r2SCAN+rVV10 run on ferroelectric Pca2_1 ZrO2(001) film sandwiched between Mo(110) electrodes under short-circuit conditions, 6 cation planes thick, bcc Mo strained to fit the film, abrupt single-domain model, polarization counted from cubic fluorite, planes counted from the interface that the polarization points away from (remark: not checked against measurements) finished: avg. cation Bader charge, cation plane no. 1 = 2.45 e, avg. cation Bader charge, cation plane no. 2 = 2.68 e, avg. cation Bader charge, cation plane no. 3 = 2.68 e, avg. cation Bader charge, cation plane no. 4 = 2.68 e, avg. cation Bader charge, cation plane no. 5 = 2.67 e, avg. cation Bader charge, cation plane no. 6 = 2.27 e
r2SCAN+rVV10 run on ferroelectric Pca2_1 Hf0.5Zr0.5O2(001) film sandwiched between Mo(110) electrodes under short-circuit conditions, 8 cation planes thick, ordered alloy, bcc Mo strained to fit the film, abrupt single-domain model, polarization counted from cubic fluorite, with 1 O added for each outermost cation at its top interface, polarized toward the top interface, planes counted from the interface that the polarization points away from (remark: not checked against measurements) finished: avg. cation Bader charge, cation plane no. 1 = 2.45 e, avg. cation Bader charge, cation plane no. 2 = 2.67 e, avg. cation Bader charge, cation plane no. 3 = 2.67 e, avg. cation Bader charge, cation plane no. 4 = 2.67 e, avg. cation Bader charge, cation plane no. 5 = 2.67 e, avg. cation Bader charge, cation plane no. 6 = 2.67 e
r2SCAN+rVV10 run on wurtzite Al0.67Sc0.33N(0001) capacitor with short-circuited Al(111) electrodes, 8 cation planes thick, ordered alloy with zigzag chains of the rarer cation, fcc Al strained to fit the film, abrupt single-domain model, with 1 N removed and 1 O added for each outermost cation at its top interface, polarized away from the top interface, planes counted from the interface that the polarization points away from (remark: not checked against measurements) finished: avg. cation Bader charge, cation plane no. 1 = 2.25 e, avg. cation Bader charge, cation plane no. 2 = 2.23 e, avg. cation Bader charge, cation plane no. 3 = 2.22 e, avg. cation Bader charge, cation plane no. 4 = 2.23 e, avg. cation Bader charge, cation plane no. 5 = 2.23 e, avg. cation Bader charge, cation plane no. 6 = 2.23 e
r2SCAN+rVV10 run on a shorted capacitor of tetragonal (P4mm) KNbO3 (001) between Pd(001) electrodes, 16 cation planes thick, ending in NbO2 below and KO above, fcc Pd strained to fit the film, abrupt single-domain model, polarized toward the top interface, planes counted from the interface that the polarization points away from (remark: not checked against measurements) finished: avg. cation Bader charge, cation plane no. 1 = 2.66 e, avg. cation Bader charge, cation plane no. 2 = 0.84 e, avg. cation Bader charge, cation plane no. 3 = 2.84 e, avg. cation Bader charge, cation plane no. 4 = 0.83 e, avg. cation Bader charge, cation plane no. 5 = 2.84 e, avg. cation Bader charge, cation plane no. 6 = 0.83 e
r2SCAN+rVV10 run on wurtzite-phase Al0.67Sc0.33N (0001) layer between two grounded Ti-terminated TiN (111) contacts, 8 cation planes thick, ordered alloy with zigzag chains of the rarer cation, at +2% biaxial strain, rock-salt TiN strained to fit the film, abrupt single-domain model, planes counted from the interface that the polarization points away from (remark: not checked against measurements) finished: avg. cation Bader charge, cation plane no. 1 = 2.13 e, avg. cation Bader charge, cation plane no. 2 = 2.23 e, avg. cation Bader charge, cation plane no. 3 = 2.23 e, avg. cation Bader charge, cation plane no. 4 = 2.23 e, avg. cation Bader charge, cation plane no. 5 = 2.23 e, avg. cation Bader charge, cation plane no. 6 = 2.23 e
r2SCAN+rVV10 run on a shorted capacitor of tetragonal (P4mm) PbZr0.5Ti0.5O3 (001) between MoO2-ended SrMoO3(001) electrodes, 17 cation planes thick, ending in PbO, ordered alloy, cubic perovskite SrMoO3 strained to fit the film, abrupt single-domain model, planes counted from the interface that the polarization points away from (remark: not checked against measurements) finished: avg. cation Bader charge, cation plane no. 1 = 1.43 e, avg. cation Bader charge, cation plane no. 2 = 2.46 e, avg. cation Bader charge, cation plane no. 3 = 1.40 e, avg. cation Bader charge, cation plane no. 4 = 2.46 e, avg. cation Bader charge, cation plane no. 5 = 1.40 e, avg. cation Bader charge, cation plane no. 6 = 2.46 e
r2SCAN+rVV10 run on Pca2_1 Hf0.5Zr0.5O2(001) ferroelectric capacitor with Rh(001) electrodes under short-circuit boundary conditions, ordered alloy, 8 cation layers thick, Rh (fcc) strained to the film's in-plane lattice, single-domain state, abrupt interfaces, polarization zero at cubic fluorite, layer 1 on the negative bound-charge side (remark: not checked against measurements; the electrode is strained by up to 6.2%; an electrode reconstructed) finished: avg. cation Bader charge, cation plane no. 1 = 2.57 e, avg. cation Bader charge, cation plane no. 2 = 2.67 e, avg. cation Bader charge, cation plane no. 3 = 2.67 e, avg. cation Bader charge, cation plane no. 4 = 2.67 e, avg. cation Bader charge, cation plane no. 5 = 2.67 e, avg. cation Bader charge, cation plane no. 6 = 2.67 e
r2SCAN+rVV10 run on wurtzite AlN(0001) capacitor with short-circuited Al(111) electrodes, sharp-interface monodomain model, 6 cation planes numbered from tail to head of P, Al (fcc, Fm-3m) strained to the film's in-plane cell (remark: not checked against measurements; an electrode reconstructed) finished: avg. cation Bader charge, cation plane no. 1 = 2.40 e, avg. cation Bader charge, cation plane no. 2 = 2.40 e, avg. cation Bader charge, cation plane no. 3 = 2.40 e, avg. cation Bader charge, cation plane no. 4 = 2.40 e, avg. cation Bader charge, cation plane no. 5 = 2.40 e, avg. cation Bader charge, cation plane no. 6 = 2.13 e
r2SCAN+rVV10 run on metal–ferroelectric–metal stack (P4mm PbTiO3 (001) film, NiAl (001) electrodes with Ni termination, short-circuited), 17-cation-layer film, TiO2 termination, CsCl-structured NiAl strained to the film lattice, abrupt monodomain model, polarization pointing from the first layer to the last (remark: not checked against measurements) finished: avg. cation Bader charge, cation plane no. 1 = 2.22 e, avg. cation Bader charge, cation plane no. 2 = 1.44 e, avg. cation Bader charge, cation plane no. 3 = 2.30 e, avg. cation Bader charge, cation plane no. 4 = 1.43 e, avg. cation Bader charge, cation plane no. 5 = 2.30 e, avg. cation Bader charge, cation plane no. 6 = 1.43 e
r2SCAN+rVV10 run on ferroelectric Pca2_1 Hf0.5Zr0.5O2(111) film sandwiched between Ru(0001) electrodes under short-circuit conditions, 6 cation planes thick, ordered alloy, hcp Ru strained to fit the film, abrupt single-domain model, polarization counted from cubic fluorite, with Y in place of all the outermost cations and 1/2 O removed for each outermost cation at its top interface, polarized away from the top interface, planes counted from the interface that the polarization points away from (remark: not checked against measurements) finished: avg. cation Bader charge, cation plane no. 1 = 2.12 e, avg. cation Bader charge, cation plane no. 2 = 2.67 e, avg. cation Bader charge, cation plane no. 3 = 2.67 e, avg. cation Bader charge, cation plane no. 4 = 2.67 e, avg. cation Bader charge, cation plane no. 5 = 2.67 e, avg. cation Bader charge, cation plane no. 6 = 2.53 e
r2SCAN+rVV10 run on metal–ferroelectric–metal stack (P4mm BaTiO3 (001) film, RuAl (001) electrodes with Ru termination, short-circuited), 17-cation-layer film, TiO2 termination, CsCl-structured RuAl strained to the film lattice, abrupt monodomain model, polarization pointing from the first layer to the last (remark: not checked against measurements; the electrode is strained by up to 5.9%) finished: avg. cation Bader charge, cation plane no. 1 = 2.12 e, avg. cation Bader charge, cation plane no. 2 = 1.57 e, avg. cation Bader charge, cation plane no. 3 = 2.30 e, avg. cation Bader charge, cation plane no. 4 = 1.56 e, avg. cation Bader charge, cation plane no. 5 = 2.30 e, avg. cation Bader charge, cation plane no. 6 = 1.56 e
r2SCAN+rVV10 run on shorted MIM capacitor with a wurtzite AlN(0001) layer and SrNbO3(001) electrodes (NbO2 termination), 8 cation planes thick, cubic perovskite SrNbO3 strained to fit the film, abrupt single-domain model, planes counted from the interface that the polarization points away from (remark: not checked against measurements; the electrode is strained by up to 5.7%; an electrode reconstructed) finished: avg. cation Bader charge, cation plane no. 1 = 2.38 e, avg. cation Bader charge, cation plane no. 2 = 2.39 e, avg. cation Bader charge, cation plane no. 3 = 2.40 e, avg. cation Bader charge, cation plane no. 4 = 2.39 e, avg. cation Bader charge, cation plane no. 5 = 2.40 e, avg. cation Bader charge, cation plane no. 6 = 2.40 e
r2SCAN+rVV10 run on tetragonal-phase (P4mm) BaTiO3(001) with SrO-terminated SrRuO3(001) top and bottom contacts shorted together, 17 cation planes thick, ending in TiO2, cubic perovskite SrRuO3 strained to fit the film, abrupt single-domain model, with Hf in place of all the outermost cations at its top interface, polarized toward the top interface, planes counted from the interface that the polarization points away from (remark: not checked against measurements) finished: avg. cation Bader charge, cation plane no. 1 = 2.30 e, avg. cation Bader charge, cation plane no. 2 = 1.56 e, avg. cation Bader charge, cation plane no. 3 = 2.30 e, avg. cation Bader charge, cation plane no. 4 = 1.56 e, avg. cation Bader charge, cation plane no. 5 = 2.30 e, avg. cation Bader charge, cation plane no. 6 = 1.56 e
r2SCAN+rVV10 run on tetragonal-phase (P4mm) BaTiO3(001) with SrO-terminated SrVO3(001) top and bottom contacts shorted together, 17 cation planes thick, ending in TiO2, cubic perovskite SrVO3 strained to fit the film, abrupt single-domain model, planes counted from the interface that the polarization points away from (remark: not checked against measurements) finished: avg. cation Bader charge, cation plane no. 1 = 2.31 e, avg. cation Bader charge, cation plane no. 2 = 1.56 e, avg. cation Bader charge, cation plane no. 3 = 2.30 e, avg. cation Bader charge, cation plane no. 4 = 1.56 e, avg. cation Bader charge, cation plane no. 5 = 2.30 e, avg. cation Bader charge, cation plane no. 6 = 1.56 e
r2SCAN+rVV10 run on a shorted capacitor of polar (Pca21) Hf0.5Zr0.5O2 (001) between Ti-ended TiN(111) electrodes, 8 cation planes thick, ordered alloy, rock-salt TiN strained to fit the film, abrupt single-domain model, polarization counted from cubic fluorite, with 1/6 O removed for each outermost cation at its top interface, polarized toward the top interface, planes counted from the interface that the polarization points away from (remark: not checked against measurements) finished: avg. cation Bader charge, cation plane no. 1 = 2.19 e, avg. cation Bader charge, cation plane no. 2 = 2.67 e, avg. cation Bader charge, cation plane no. 3 = 2.67 e, avg. cation Bader charge, cation plane no. 4 = 2.67 e, avg. cation Bader charge, cation plane no. 5 = 2.67 e, avg. cation Bader charge, cation plane no. 6 = 2.66 e
r2SCAN+rVV10 run on ferroelectric Pca2_1 Hf0.5Zr0.5O2(001) film sandwiched between W(110) electrodes under short-circuit conditions, 8 cation planes thick, ordered alloy, bcc W strained to fit the film, abrupt single-domain model, polarization counted from cubic fluorite, with 1/2 H added for each outermost cation at its top interface, polarized away from the top interface, planes counted from the interface that the polarization points away from (remark: not checked against measurements) finished: avg. cation Bader charge, cation plane no. 1 = 2.50 e, avg. cation Bader charge, cation plane no. 2 = 2.67 e, avg. cation Bader charge, cation plane no. 3 = 2.67 e, avg. cation Bader charge, cation plane no. 4 = 2.67 e, avg. cation Bader charge, cation plane no. 5 = 2.67 e, avg. cation Bader charge, cation plane no. 6 = 2.67 e
r2SCAN+rVV10 run on wurtzite Al0.67Sc0.33N(0001) capacitor with short-circuited Pt(111) electrodes, thickness 12 cation layers, zigzag-chain ordering of the minority cation, fcc-Pt strained to the film's in-plane lattice, single domain, abrupt interfaces, P pointing from the first layer to the last (remark: not checked against measurements) finished: avg. cation Bader charge, cation plane no. 1 = 2.23 e, avg. cation Bader charge, cation plane no. 2 = 2.23 e, avg. cation Bader charge, cation plane no. 3 = 2.23 e, avg. cation Bader charge, cation plane no. 4 = 2.23 e, avg. cation Bader charge, cation plane no. 5 = 2.23 e, avg. cation Bader charge, cation plane no. 6 = 2.23 e
r2SCAN+rVV10 run on T-phase (P4mm) KNbO3 (001) layer between two grounded Rh (001) contacts, 17 cation planes thick, ending in NbO2, fcc Rh strained to fit the film, abrupt single-domain model, planes counted from the interface that the polarization points away from (remark: not checked against measurements) finished: avg. cation Bader charge, cation plane no. 1 = 2.56 e, avg. cation Bader charge, cation plane no. 2 = 0.83 e, avg. cation Bader charge, cation plane no. 3 = 2.85 e, avg. cation Bader charge, cation plane no. 4 = 0.83 e, avg. cation Bader charge, cation plane no. 5 = 2.86 e, avg. cation Bader charge, cation plane no. 6 = 0.83 e
r2SCAN+rVV10 run on wurtzite-phase Al0.67Sc0.33N (0001) layer between two grounded C-terminated TaC (111) contacts, monodomain layer 8 cation planes thick, lower-fraction cation ordered into zigzag chains, abrupt junctions, B1-phase TaC strained to be commensurate with the layer, plane index rising toward the interface P points to (remark: not checked against measurements) finished: avg. cation Bader charge, cation plane no. 1 = 2.19 e, avg. cation Bader charge, cation plane no. 2 = 2.23 e, avg. cation Bader charge, cation plane no. 3 = 2.23 e, avg. cation Bader charge, cation plane no. 4 = 2.23 e, avg. cation Bader charge, cation plane no. 5 = 2.23 e, avg. cation Bader charge, cation plane no. 6 = 2.23 e
r2SCAN+rVV10 run on ferroelectric o-phase (Pca21) Hf0.5Zr0.5O2 (001) layer between two grounded N-terminated TaN (111) contacts, 8 cation planes thick, ordered alloy, rock-salt TaN strained to fit the film, abrupt single-domain model, polarization counted from cubic fluorite, polarity named as it started, planes counted from the interface that the polarization points away from (remark: not checked against measurements; the film didn't stay uniform, so its phase and any polarization are only the starting ones; an electrode reconstructed) finished: avg. cation Bader charge, cation plane no. 1 = 2.63 e, avg. cation Bader charge, cation plane no. 2 = 2.67 e, avg. cation Bader charge, cation plane no. 3 = 2.67 e, avg. cation Bader charge, cation plane no. 4 = 2.67 e, avg. cation Bader charge, cation plane no. 5 = 2.67 e, avg. cation Bader charge, cation plane no. 6 = 2.67 e
r2SCAN+rVV10 run on short-circuited Re(0001)/wurtzite Al0.67Sc0.33N(0001)/Re(0001) capacitor, 8 cation planes thick, ordered alloy with zigzag chains of the rarer cation, hcp Re strained to fit the film, abrupt single-domain model, planes counted from the interface that the polarization points away from (remark: not checked against measurements) finished: avg. cation Bader charge, cation plane no. 1 = 2.19 e, avg. cation Bader charge, cation plane no. 2 = 2.23 e, avg. cation Bader charge, cation plane no. 3 = 2.23 e, avg. cation Bader charge, cation plane no. 4 = 2.23 e, avg. cation Bader charge, cation plane no. 5 = 2.23 e, avg. cation Bader charge, cation plane no. 6 = 2.23 e
r2SCAN+rVV10 run on ferroelectric o-phase (Pca21) Hf0.5Zr0.5O2 (001) layer between two grounded O-terminated RuO2 (100) contacts, 8 cation planes thick, ordered alloy, rutile RuO2 strained to fit the film, abrupt single-domain model, polarization counted from cubic fluorite, planes counted from the interface that the polarization points away from (remark: not checked against measurements; the film became distorted at an interface) finished: avg. cation Bader charge, cation plane no. 1 = 2.65 e, avg. cation Bader charge, cation plane no. 2 = 2.67 e, avg. cation Bader charge, cation plane no. 3 = 2.67 e, avg. cation Bader charge, cation plane no. 4 = 2.67 e, avg. cation Bader charge, cation plane no. 5 = 2.67 e, avg. cation Bader charge, cation plane no. 6 = 2.67 e
r2SCAN+rVV10 run on shorted AlN thin-film capacitor (wurtzite structure, (0001) orientation) with TiB2(0001) electrodes terminated by boron, film thickness 8 cation planes, AlB2-type TiB2 electrodes strained to the film, sharp interfaces, single domain, plane index increasing in the direction of P (remark: not checked against measurements) finished: avg. cation Bader charge, cation plane no. 1 = 2.40 e, avg. cation Bader charge, cation plane no. 2 = 2.40 e, avg. cation Bader charge, cation plane no. 3 = 2.40 e, avg. cation Bader charge, cation plane no. 4 = 2.40 e, avg. cation Bader charge, cation plane no. 5 = 2.40 e, avg. cation Bader charge, cation plane no. 6 = 2.40 e
r2SCAN+rVV10 run on RhAl(110)/wz-AlN(0001)/RhAl(110) stack in short circuit, film thickness 8 cation planes, CsCl-type RhAl electrodes strained to the film, sharp interfaces, single domain, plane index increasing in the direction of P (remark: not checked against measurements; the electrode is strained by up to 6.4%) finished: avg. cation Bader charge, cation plane no. 1 = 2.39 e, avg. cation Bader charge, cation plane no. 2 = 2.40 e, avg. cation Bader charge, cation plane no. 3 = 2.40 e, avg. cation Bader charge, cation plane no. 4 = 2.40 e, avg. cation Bader charge, cation plane no. 5 = 2.40 e, avg. cation Bader charge, cation plane no. 6 = 2.40 e
r2SCAN+rVV10 run on a shorted capacitor of wurtzite Ga0.67Sc0.33N (0001) between N-ended TaN(111) electrodes, 8 cation planes thick, ordered alloy with zigzag chains of the rarer cation, rock-salt TaN strained to fit the film, abrupt single-domain model, planes counted from the interface that the polarization points away from (remark: not checked against measurements; the electrode is strained by up to 6.5%; an electrode reconstructed) finished: avg. cation Bader charge, cation plane no. 1 = 1.72 e, avg. cation Bader charge, cation plane no. 2 = 1.71 e, avg. cation Bader charge, cation plane no. 3 = 1.70 e, avg. cation Bader charge, cation plane no. 4 = 1.70 e, avg. cation Bader charge, cation plane no. 5 = 1.70 e, avg. cation Bader charge, cation plane no. 6 = 1.70 e
r2SCAN+rVV10 run on shorted capacitor of monoclinic (P21/c) Hf0.5Zr0.5O2 (001) between Si-ended CoSi2(001) electrodes, 8 cation planes thick, ordered alloy, clamped to the polar phase's lattice, twofold axis a along the polar phase's long axis, fluorite-type CoSi2 strained to fit the film, abrupt single-domain model, planes counted from an interface, mean of both sides (remark: not checked against measurements; the electrode is strained by up to 5.1%) finished: avg. cation Bader charge, cation plane no. 1 = 2.47 e, avg. cation Bader charge, cation plane no. 2 = 2.66 e, avg. cation Bader charge, cation plane no. 3 = 2.66 e, avg. cation Bader charge, cation plane no. 4 = 2.66 e
r2SCAN+rVV10 run on ferroelectric Pca2_1 Hf0.5Zr0.5O2(001) film sandwiched between Pt(110) electrodes under short-circuit conditions, 8 cation planes thick, ordered alloy, fcc Pt strained to fit the film, abrupt single-domain model, polarization counted from cubic fluorite, polarized from bottom to top, with one O moved from the film's outermost layer into the electrode at the bottom interface, one per 79 Å², neutral cell, planes counted from the interface that the polarization points away from (remark: not checked against measurements; the electrode is strained by up to 5.7%; an electrode reconstructed; the defect is spread over several sites) finished: avg. cation Bader charge, cation plane no. 1 = 2.57 e, avg. cation Bader charge, cation plane no. 2 = 2.67 e, avg. cation Bader charge, cation plane no. 3 = 2.67 e, avg. cation Bader charge, cation plane no. 4 = 2.67 e, avg. cation Bader charge, cation plane no. 5 = 2.67 e, avg. cation Bader charge, cation plane no. 6 = 2.67 e
r2SCAN+rVV10 run on T-phase (P4mm) BaTiO3 (001) layer between two grounded Pd (001) contacts, 17 cation planes thick, ending in TiO2, fcc Pd strained to fit the film, abrupt single-domain model, planes counted from the interface that the polarization points away from (remark: not checked against measurements) finished: avg. cation Bader charge, cation plane no. 1 = 2.18 e, avg. cation Bader charge, cation plane no. 2 = 1.57 e, avg. cation Bader charge, cation plane no. 3 = 2.29 e, avg. cation Bader charge, cation plane no. 4 = 1.56 e, avg. cation Bader charge, cation plane no. 5 = 2.30 e, avg. cation Bader charge, cation plane no. 6 = 1.56 e
r2SCAN+rVV10 run on T-phase (P4mm) BaTiO3 (001) layer between two grounded Pt (001) contacts, 17 cation planes thick, ending in BaO, fcc Pt strained to fit the film, abrupt single-domain model, planes counted from the interface that the polarization points away from (remark: not checked against measurements) finished: avg. cation Bader charge, cation plane no. 1 = 1.50 e, avg. cation Bader charge, cation plane no. 2 = 2.27 e, avg. cation Bader charge, cation plane no. 3 = 1.57 e, avg. cation Bader charge, cation plane no. 4 = 2.28 e, avg. cation Bader charge, cation plane no. 5 = 1.56 e, avg. cation Bader charge, cation plane no. 6 = 2.28 e
r2SCAN+rVV10 run on wurtzite-phase AlN (0001) layer between two grounded Al-terminated CoAl (001) contacts, film thickness 8 cation planes, CsCl-type CoAl electrodes strained to the film, sharp interfaces, single domain, plane index increasing in the direction of P (remark: not checked against measurements) finished: avg. cation Bader charge, cation plane no. 1 = 2.39 e, avg. cation Bader charge, cation plane no. 2 = 2.40 e, avg. cation Bader charge, cation plane no. 3 = 2.40 e, avg. cation Bader charge, cation plane no. 4 = 2.40 e, avg. cation Bader charge, cation plane no. 5 = 2.40 e, avg. cation Bader charge, cation plane no. 6 = 2.40 e
r2SCAN+rVV10 run on T-phase (P4mm) PbTiO3 (001) layer between two grounded Cr (001) contacts, 17 cation planes thick, ending in PbO, bcc Cr strained to fit the film, abrupt single-domain model, planes counted from the interface that the polarization points away from (remark: not checked against measurements) finished: avg. cation Bader charge, cation plane no. 1 = 1.29 e, avg. cation Bader charge, cation plane no. 2 = 2.25 e, avg. cation Bader charge, cation plane no. 3 = 1.42 e, avg. cation Bader charge, cation plane no. 4 = 2.27 e, avg. cation Bader charge, cation plane no. 5 = 1.42 e, avg. cation Bader charge, cation plane no. 6 = 2.28 e
r2SCAN+rVV10 run on ferroelectric Pca2_1 HfO2(001) film sandwiched between Ti(0001) electrodes under short-circuit conditions, 8 cation planes thick, hcp Ti strained to fit the film, abrupt single-domain model, polarization counted from cubic fluorite, planes counted from the interface that the polarization points away from (remark: not checked against measurements) finished: avg. cation Bader charge, cation plane no. 1 = 2.17 e, avg. cation Bader charge, cation plane no. 2 = 2.65 e, avg. cation Bader charge, cation plane no. 3 = 2.66 e, avg. cation Bader charge, cation plane no. 4 = 2.66 e, avg. cation Bader charge, cation plane no. 5 = 2.66 e, avg. cation Bader charge, cation plane no. 6 = 2.65 e